First-principles data

| crystal | symmetry | case | method | remark | result |
|---|---|---|---|---|---|
| elementary step SiHCH3* + * → SiCH3* + H* on tetragonal MoSi2(112) with Si termination | - | - | r2SCAN+rVV10//rev-vdW-DF2 | the same calculation in rev-vdW-DF2 missed its lab check | activation energy from the adsorbed reactant 0.66 eV |
| β-ZrF4(100) plus one ZrF4 formula unit | - | reaction Zr* + 4 F* + 3 CH4(g) → ZrF(CH3)3(g) + 3 HF(g) at the added Zr atom (originally bonded to 6 F), surface unit cell of 1.54 nm² | RPBE//r2SCAN+rVV10 | r2SCAN+rVV10 missed its lab check on which materials etch | overall energy of reaction per atom etched 7.05 eV |
| the reaction N2H4* → 2 NH2* on Ru(0001) precovered with 1.3 (Cp) per nm² | - | 1.59 nm² cell | harmonic transition-state theory on r2SCAN+rVV10//rev-vdW-DF2 | the same calculation in rev-vdW-DF2 missed its lab check on clean surfaces' barriers; any barrier to entering the layer is left out | log10 of the reactive sticking coefficient at 300 °C, neglecting site blocking by the layer 0.0 |
| nickel monoaluminide | Pm-3m | surface step with line direction [001] on the (110) plane, unreconstructed single-layer step, vicinal (320) surface, terrace width 10.1 Å, most stable edge termination in PBEsol at mid-range chemical potentials, lowest-coordinated atom 8-fold Al, excess of 0.5 Al atoms per period relative to bulk plus terraces | r2SCAN+rVV10 on rescaled PBEsol geometries | such dipoles came out smaller than the few measured ones | step dipole per period along the edge (positive values lower the work function) 0.270 D |